DFT results

SevenNet-l3i5 (machine-learned potential) gives Pt2CoHf3Ge3 (No. 38) a transverse speed of sound in a polycrystal of 2.006 km/s and an elastic Debye temperature of 264.3 K.
DFT-PBEsol gives an In atom occupying a Sc lattice site (6-fold site) in Sc7Cl12 (No. 148) (1 in 14) a density of states within about 0.4 eV of the Fermi level of 0.674 states/eV per atom.
DFT-r2SCAN predicts that Nb25La2C27 (No. 71) (close pair) has a density of states within about 0.4 eV of the Fermi level of 0.342 states/eV per atom.
DFT (LDA) gives a Cs2TeCl4I2(101) slab (No. 139) (12.5 Å film) an electron affinity of 3.94 eV.
rVV10 gives a nanosheet of 3R-InSe (2 layers) a cleavage energy of 0.33 J/m².
DFT-r2SCAN gives Al4Pt2Mn (No. 166) (remark: doubtful) a volume of 15.4 Å³ per atom.
DFT-r2SCAN gives an As atom occupying a Ni lattice site in 2H-NiBaO3 (1 in 6) (remark: doubtful) a substitution energy of -1.06 eV.
r2SCAN+D3(BJ)-ATM gives a Sb atom occupying a S lattice site (site 2 of 3) in wurtzite-stannite Cu2MgSiS4 (1 in 16) a net spin moment of the cell of 1 μB and a largest spin moment on one atom of 0.179 μB.
r2SCAN+rVV10 gives a Ge atom occupying a Bi lattice site in Bi2SSe2 (No. 12) (1 in 14) a net spin moment of the cell of 0.926 μB and a largest spin moment on one atom of 0.139 μB.
DFT-r2SCAN predicts that a RuNb2(001) slab (No. 139) (9.6 Å film) has a density of states within about 0.2 eV of the Fermi level of 1.465 states/eV per atom.
r2SCAN+D3(BJ) gives a Cl atom occupying a Te lattice site (next to 3 In) in In5AgTe8 (No. 111) (1 in 16) a substitution energy of -0.02 eV.
r2SCAN+D3(BJ) gives a Sb atom occupying a Ge lattice site in MgCaGe (No. 129) (1 in 8) (remark: doubtful: the moment doesn't fit the electron count, so bands are partly filled on this k-mesh) a net spin moment of the cell of 0.811 μB and a largest spin moment on one atom of 0.041 μB.